{"compound": "HfSn2PtS8", "space_group": "P3m1, No. 156", "system": "+3.6% biaxial strain in the (0001) plane", "method": "DFT-LDA", "strong-absorption onset (α = 10 μm⁻¹) [eV]": 1.544, "reflectance at 589 nm [%]": 37.47, "index of refraction n for 589 nm light": 3.775, "extinction coefficient k at 589 nm": 1.160, "index of refraction n for 193 nm light": 2.248, "extinction coefficient k at 193 nm": 2.220}